Compound	Symmetry	System	Theory	Remark	Result	experiment
Pd6CoAl2	Fmmm	-	r²SCAN+rVV10	not the ground state	net magnetic moment 0.2 μB per atom	-
Ba2TiGeO6	P4/mmm	-	HSE	-	onset of strong absorption (10 per μm) 4.521 eV; reflectance at 589 nm 13.81 %; refractive index at 589 nm 2.183; extinction coefficient at 589 nm 0.000; refractive index at 193 nm 1.926; extinction coefficient at 193 nm 0.592	-
CrHgO2	R-3m	with the lattice vectors of CrZnO2	r²SCAN	-	density of states within about 0.2 eV of the Fermi level 0.309 states/eV per atom; mean Fermi velocity 3.547 10⁵ m/s; spin polarisation near the Fermi level 63.58 %; largest spin moment on one atom 2.735 μB	-
Nb4Ag	I4/m	with the lattice vectors of Mo4Ag	LDA	-	density of states within about 0.2 eV of the Fermi level 0.931 states/eV per atom	-
Mn3Co2Ni7	Pmmm	under uniaxial strain of -0.75% in the [100] direction	PET-OMat-S (machine-learned potential)	-	volume 11 Å³ per atom	-
silver aluminum sulfide	Amm2	-	TASK	-	calculated smallest direct gap 1.573 eV	AgAlS2 (chalcopyrite, I-42d): band gap 3.13 eV
YZnAl4	F-43m	-	GGA-PBEsol	-	density of states within about 0.2 eV of the Fermi level 0.688 states/eV per atom	-
Ta4NbC5	I4/m	-	GGA-PBEsol	-	density of states within about 0.2 eV of the Fermi level 0.320 states/eV per atom	-
WNb	Cmmm	-	WC	doubtful: it includes the strain energy of another functional's geometry	energy relative to the Cmme structure -14.41 meV/atom	-
Ag3Te6BrCl2	P1	-	GGA-PBEsol	-	volume 28 Å³ per atom	-
SrMnZnAs	P4/nmm	-	HSE	doubtful; without LO-TO splitting	highest zone-center phonon frequency 229 cm⁻¹	-
ε-iron monosilicide	-	-3% biaxial strain parallel to (110)	GGA-PBEsol	-	energy relative to the unstrained cell 33.05 meV/atom; mean in-plane stress, positive in tension -17.18 GPa	-
titanium aluminum carbide 312 MAX phase	-	-2% biaxial strain parallel to (11-20)	PET-MAD-S 1.6 (machine-learned potential)	-	energy relative to the unstrained cell 11.62 meV/atom; mean in-plane stress, positive in tension -7.635 GPa	-
Pb2MgSbBi	Cmc2_1	-	HSE	-	formation energy -0.1 eV per atom	-
FeI4	I-42m	-	OFR2	-	density of states within about 0.2 eV of the Fermi level 0.818 states/eV per atom; spin polarisation near the Fermi level 86.24 %; largest spin moment on one atom 3.308 μB	-
CoPdTi2	Pm	-	MACE-MPA-0 (machine-learned potential)	doubtful	shear modulus (Hill average) 33.88 GPa; Young's modulus (Hill average) 94.16 GPa; Poisson's ratio (Hill average) 0.390; longitudinal speed of sound in a polycrystal 5.026 km/s; transverse speed of sound in a polycrystal 2.137 km/s; elastic Debye temperature 294.2 K	-
CaGeTe2	R-3m	-	HSE	-	volume 30 Å³ per atom	-
P9Se4S2	P-1	-	GGA-PBEsol	-	density of states within about 0.4 eV of the Fermi level 0.239 states/eV per atom	-
strontium nickel tungstate	I4/m	under uniaxial strain of -2% in the [001] direction	r²SCAN	doubtful	mean electron effective mass 0.95 electron masses	-
Au4InSb3	Cmmm	+1.5% biaxial strain parallel to (010)	LDA	-	calculated band gap 0.0 eV	-
rhombohedral perovskite BiAlO3	-	-	HSE	-	mean electron effective mass 0.36 electron masses	-
Rb2NaTa3O9	P-3m1	on the lattice of K2NaTa3O9	HSE	-	calculated smallest direct gap 3.767 eV	-
Li2SiSe3	Cmc2_1	-	PET-OMAD-S (machine-learned potential)	-	shear modulus (Hill average) 12.26 GPa; Young's modulus (Hill average) 32.53 GPa; Poisson's ratio (Hill average) 0.326; longitudinal speed of sound in a polycrystal 3.731 km/s; transverse speed of sound in a polycrystal 1.895 km/s; elastic Debye temperature 223.6 K	-
Ta2Nb4FeIr	Pm	on the lattice of Ta2V4FeIr	N12	-	density of states within about 0.2 eV of the Fermi level 0.719 states/eV per atom	-
Ti2NiCd5	I4/mmm	-	HSE	-	calculated band gap 0.0 eV	-
ReWCr10	P-1	+3% biaxial strain parallel to (001)	PET-OMat-S (machine-learned potential)	-	energy relative to the unstrained cell 28.89 meV/atom; mean in-plane stress, positive in tension 12.07 GPa	-
Zr3TiO8	P-43m	-	HSE	doubtful	mean electron effective mass 2.50 electron masses	-
MnIr8	I4/mmm	-	r²SCAN	-	elastic constant C13 222.2 GPa; elastic constant C33 547.4 GPa; elastic constant C44 250.0 GPa; largest spin moment on one atom 3.382 μB; Poisson's ratio (Hill average) 0.236; longitudinal speed of sound in a polycrystal 5.412 km/s	-
GeWS2Se2	P-3m1	-	rev-vdW-DF2	-	formation energy -0.3 eV per atom	-
UCu2P2O10	C2/m	-	HSE	-	calculated smallest direct gap 3.854 eV; hole mass (harmonic mean over directions) 1.773 m_e; largest spin moment on one atom 0.785 μB	-
TaMoCo3Cu	R3m	-	WC	-	calculated band gap 0.0 eV	-
CaPb3Ge2O8	C2	ε = +1% along [010], all other strain components zero	r²SCAN	-	energy relative to the unstrained cell 0.531 meV/atom; uniaxial stress, positive in tension 1.092 GPa	-